DFT results

When ZnBeS2 (Pmn2_1) is calculated with DFT (r2SCAN), the average volume per atom is 16.9 Å³ per atom. When Zn4SnTe2Se3 (Cm) is calculated with DFT-PBEsol, the frequency of the lowest Γ-point optical mode (negative values denote imaginary frequencies) is 37.93 cm⁻¹, the mean high-frequency relative permittivity is 9.642 and the polarization-averaged long-wavelength refractive index is 3.105.